Calculated properties

Formula	Space group	Case	Method	Remark	Energy relative to the P3m1 order [meV/atom]
Sn2SSe3	P-3m1	P-3m1 order with 12% unlike pairs	PET-MAD-S 1.6+D3(BJ) (machine-learned potential)	-	0.740
Mo₃Nb₂HfN₆	P6̄m2, no. 187	P-6m2 order with 17% unlike pairs	PBE	doubtful: it includes the strain energy of another functional's geometry	-0.024